Calculated properties

Crystal; Space group; Case; Functional; Energy relative to the I4mm order with 57% unlike pairs [meV/atom]
Hf4O4TeS3; I4mm; I4mm ordered phase, 43% dissimilar pairs; HSE06+D3; 0.004